Relaxed structures from a DFT study of these cases:
- atomic O on the Si-terminated PtSi(011) surface; axes b < a < c, 1.3 O atoms/nm²
- subsurface interstitial O under the Si-terminated PtSi(011) surface; axes b < a < c, 1.3 O atoms/nm²
- inward diffusion of O at the Si-terminated PtSi(011) surface; axes b < a < c, 1.3 O atoms/nm²
- outward diffusion of O at the Si-terminated PtSi(011) surface; axes b < a < c, 1.3 O atoms/nm²
- the transition state for diffusion of O into the Si-terminated PtSi(011) surface; axes b < a < c, 1.3 O atoms/nm²

They can include metastable forms, forms that only their symmetry keeps from distorting, and reference structures, such as a clean host or a free molecule. Many lattices were held, and may come from another functional. Learned potentials proposed many of the starting structures, and made any amorphous part.

A slab (1 O, 32 Pt and 32 Si atoms), relaxed in rev-vdW-DF2 with the first 20 atoms held:
65
Lattice="8.9815 0 0 -1.863 8.7861 0 0 0 24.9" pbc="T T F"
Si 0.197 2.176 5.5
Si 5.962 3.749 5.5
Si 3.756 6.569 5.5
Si 0.54 8.143 5.5
Pt 2.426 1.629 6.359
Pt 6.959 1.682 6.359
Pt 5.985 6.022 6.359
Pt 1.537 6.075 6.359
Pt -0.69 4.241 6.709
Pt 3.758 4.189 6.709
Pt -1.664 8.582 6.709
Pt 2.869 8.634 6.709
Si 4.755 2.121 7.567
Si 1.539 3.695 7.567
Si -0.667 6.514 7.567
Si 5.098 8.088 7.567
Si 1.659 0.991 8.597
Si 7.425 2.565 8.597
Si 5.218 5.384 8.597
Si 2.002 6.958 8.597
Pt 3.915 0.441 9.351
Pt 7.404 4.87 9.536
Pt 2.962 4.957 9.512
Pt 8.392 0.546 9.566
Pt 0.732 3.096 9.821
Pt 5.2 3.05 9.806
Pt -0.244 7.435 9.825
Pt 4.296 7.487 9.82
Si 3.002 2.628 10.581
Si 6.121 0.957 10.669
Si 0.696 5.331 10.7
Si 6.507 6.957 10.703
Si 1.032 8.508 11.639
O 2.649 1.397 11.662
Si 6.581 4.254 11.752
Si 3.349 5.884 11.752
Si -0.226 1.414 11.859
Pt 4.322 3.812 12.575
Pt -0.244 3.698 12.71
Pt -1.199 8.06 12.69
Pt 3.209 8.148 12.661
Pt 6.49 1.859 12.877
Pt 1.129 6.239 12.925
Pt 5.618 6.298 12.892
Pt 1.688 1.776 13.607
Si 2.128 4.103 13.678
Si 4.227 1.606 13.834
Si -1.108 5.813 13.828
Si 5.52 8.56 13.808
Si 4.61 4.714 14.927
Si 7.84 3.122 15.022
Si 2.345 7.543 14.951
Si 0.98 0.272 15.283
Pt 4.61 7.053 15.649
Pt 5.543 2.609 15.709
Pt 0.125 6.945 15.746
Pt 2.342 5.162 15.783
Pt 7.713 0.804 15.947
Pt 3.29 0.866 15.927
Pt 6.826 5.252 15.893
Pt 0.996 2.672 16.102
Si 5.475 0.286 16.855
Si 3.341 3.171 16.885
Si 0.064 4.733 16.874
Si 6.769 7.471 16.966

A slab (1 O, 32 Pt and 32 Si atoms), relaxed in rev-vdW-DF2 with the first 20 atoms held:
65
Lattice="8.9815 0 0 -1.863 8.7861 0 0 0 24.9" pbc="T T F"
Si 0.197 2.176 5.5
Si 5.962 3.749 5.5
Si 3.756 6.569 5.5
Si 0.54 8.143 5.5
Pt 2.426 1.629 6.359
Pt 6.959 1.682 6.359
Pt 5.985 6.022 6.359
Pt 1.537 6.075 6.359
Pt -0.69 4.241 6.709
Pt 3.758 4.189 6.709
Pt -1.664 8.582 6.709
Pt 2.869 8.634 6.709
Si 4.755 2.121 7.567
Si 1.539 3.695 7.567
Si -0.667 6.514 7.567
Si 5.098 8.088 7.567
Si 1.659 0.991 8.597
Si 7.425 2.565 8.597
Si 5.218 5.384 8.597
Si 2.002 6.958 8.597
Pt 8.388 0.516 9.49
Pt 2.973 4.894 9.503
Pt 7.411 4.862 9.471
Pt 3.854 0.45 9.626
Pt 5.181 3.012 9.816
Pt 0.706 3.094 9.782
Pt -0.233 7.444 9.751
Pt 4.317 7.442 9.799
Si 0.749 5.366 10.639
Si 6.145 0.921 10.697
Si 2.948 2.588 10.686
Si 6.554 6.944 10.652
Si -0.172 1.4 11.688
Si 6.664 4.272 11.692
Si 3.487 5.743 11.72
Si 1.33 8.459 11.802
Pt -0.186 3.805 12.604
Pt 3.671 7.889 12.628
Pt -0.965 8.123 12.582
Pt 4.534 3.825 12.74
Pt 6.722 1.9 12.84
Pt 1.808 2.051 12.782
Pt 1.296 6.236 12.837
O 3.588 0.867 12.94
Pt 5.907 6.285 12.886
Si 2.267 4.156 13.746
Si 5.767 8.579 13.75
Si -0.907 5.848 13.772
Si 4.645 1.699 13.951
Si 1.338 0.374 14.882
Si 2.716 7.554 14.926
Si 8.096 3.156 14.961
Si 4.909 4.731 15.012
Pt 0.422 7.028 15.62
Pt 1.402 2.682 15.651
Pt 4.983 7.068 15.69
Pt 8.072 0.841 15.839
Pt 2.64 5.258 15.837
Pt 3.609 0.869 15.911
Pt 5.869 2.633 15.88
Pt 7.17 5.263 15.887
Si 0.423 4.73 16.79
Si 7.22 7.583 16.783
Si 5.847 0.281 16.858
Si 3.574 3.175 16.872

A slab (1 O, 32 Pt and 32 Si atoms), relaxed in rev-vdW-DF2 with the first 20 atoms held:
65
Lattice="8.9815 0 0 -1.863 8.7861 0 0 0 24.9" pbc="T T F"
Si 0.197 2.176 5.5
Si 5.962 3.749 5.5
Si 3.756 6.569 5.5
Si 0.54 8.143 5.5
Pt 2.426 1.629 6.359
Pt 6.959 1.682 6.359
Pt 5.985 6.022 6.359
Pt 1.537 6.075 6.359
Pt -0.69 4.241 6.709
Pt 3.758 4.189 6.709
Pt -1.664 8.582 6.709
Pt 2.869 8.634 6.709
Si 4.755 2.121 7.567
Si 1.539 3.695 7.567
Si -0.667 6.514 7.567
Si 5.098 8.088 7.567
Si 1.659 0.991 8.597
Si 7.425 2.565 8.597
Si 5.218 5.384 8.597
Si 2.002 6.958 8.597
Pt 3.867 0.435 9.445
Pt 2.924 4.94 9.445
Pt 8.375 0.541 9.496
Pt 7.424 4.825 9.519
Pt 5.135 3.035 9.796
Pt -0.245 7.439 9.764
Pt 4.309 7.468 9.816
Pt 0.802 2.996 9.993
Si 6.154 0.965 10.608
Si 0.712 5.316 10.669
Si 6.528 6.95 10.652
Si 3.017 2.57 10.854
Si 1.095 8.455 11.636
Si 6.588 4.309 11.739
Si 3.33 5.896 11.68
Si -0.142 1.515 11.824
O 3.014 1.331 12.162
Pt -1.212 8.11 12.491
Pt 4.296 3.895 12.578
Pt 3.382 8.131 12.606
Pt 6.492 1.955 12.745
Pt -0.252 3.813 12.748
Pt 1.164 6.309 12.85
Pt 5.655 6.324 12.857
Si 4.195 1.622 13.533
Si 2.092 3.98 13.703
Si 5.658 8.68 13.719
Si -1.068 5.967 13.79
Pt 1.054 1.753 14.03
Si 4.75 4.866 14.844
Si 2.481 7.661 14.838
Si 8.067 3.228 15.112
Pt 5.681 2.771 15.572
Pt 0.284 7.073 15.583
Pt 4.731 7.172 15.59
Pt 3.408 1.008 15.694
Pt 2.479 5.284 15.681
Pt 7.772 0.949 15.844
Pt 6.969 5.374 15.887
Si 1.13 0.403 16.137
Pt 1.24 2.847 16.507
Si 5.573 0.431 16.719
Si 3.582 3.334 16.711
Si 0.222 4.988 16.84
Si 6.72 7.495 17.077
